Simulation summary

formula; case; theory; remark; result
wurtzite gallium(III) nitride; Sc–vacancy defect pair (Sc_Ga–V_Ga), charge 0, spin 3/2, about Cs symmetry, nucleus: Ga with 4 N at 1.92 to 1.94 Å, 3.9 Å from the atom with the most spin, mean of 2 alike; r2SCAN on HSE06 geometries; -; "e²qQ/h for ⁶⁹Ga 11.2 MHz; atomic spin population (Voronoi partitioning) -0.006 electrons"
polar orthorhombic (Pca21) Hf0.5Zr0.5O2 with Er on 6.25% of the cation sites and compensating vacancies on 1.56% of the O sites; clamped to the polar phase's (001) plane at -2% biaxial strain, in its own lowest orientation, one quasi-random Hf15Zr15Er2O63 cell; r2SCAN+rVV10; not checked against measurements; "pseudocubic short-axis length 4.953 angstrom; intermediate edge length of the pseudocubic cell 5.155 angstrom; longest pseudocubic lattice constant 5.283 angstrom"
the aqueous equilibrium [Hf(OH)4(H2O)2] + C6H13NO4 ⇌ [Hf(C6H10NO4)(OH)(H2O)2] + 3 H2O; ligand, in any protonation state: bicinate; PBE0-D3(BJ)/SMD//B3LYP-D4 with no outer waters; not checked against measurements, and ωB97M-V/SMD's mean absolute error on binding constants is 9.3 log units; common logarithm of the reaction equilibrium constant at 25 °C 7.9
H2O2* dissociation to 2 OH* on the Rh(111) surface covered with 3.0 PF3 per nm²; periodic surface cell of 1.01 square nanometres; r2SCAN+rVV10//rev-vdW-DF2; "not checked against measurements; the slab's lower magnetic state isn't used"; reaction energy at infinite separation of the adsorbed species -3.15 eV
Ga-Zn-O in the amorphous phase (Ga:Zn at. ratio 2:1); "O atom (bonded to 2 Ga and 1 Zn; 3.93 Å from the defect) at interstitial H (charge +1; as a hydroxyl; nearest metals Ga at 2.2 Å, Ga at 2.4 Å, Ga at 2.6 Å, Ga at 3.1 Å and Zn at 3.3 Å)"; r2SCAN; "not checked against measurements; a learned potential made the glass; without the cell's charged background, about 0.2 eV higher per unit of positive charge; with the core hole its sign may differ"; "initial-state O 1s core-level binding energy shift relative to the O average in the defect-free film -0.23 eV; initial-state O 1s core-level binding energy shift relative to the same atom in the defect-free structure 0.06 eV"
gaseous Cu(NMe2)2; name: bis(dimethylamido)copper; G0W0@ωB97X-D3(BJ)//ωB97X-D3(BJ); not checked against measurements; IE of occupied level 25, numbered from the top with degenerate levels merged 27.0 eV
dissociation of adsorbed Ni(CH2CHCH2)2 into adsorbed Ni(CH2CHCH2) and CH2CHCH2 on mixed Al/Ni-terminated NiAl(110) precovered with 12.8 aluminum atoms per nm²; periodic surface cell of 0.94 square nanometres; RPBE//rev-vdW-DF2; "the surface itself rearranges; the top lies below the separated reactants or products"; "reaction barrier measured from the adsorbed reactant -0.04 eV; transition-state energy relative to the gas-phase reactant -0.88 eV"
silanol-terminated SiO2 (α-cristobalite, (101) face) with 4.9 single ≡Si–OH sites per nm²; "S atom (in C6H17HfN2S; bonded to H and Hf; accepting an H bond from O) of the adsorbed product of the step O-Hf(NEtMe)3* + H2S → O-Hf(NEtMe)2(SH)* + HNEtMe (earlier: Hf(NEtMe)4 binds at O-H and loses NEtMe as HNEtMe), surface concentration Γ = 0.61 nm⁻²"; PBEsol ΔSCF on r2SCAN+rVV10 geometries; "not checked against measurements; the product may have lower forms"; ΔBE(S 2p3/2) vs. gas-phase H2S (reference S bonded to 2 H) -2.67 eV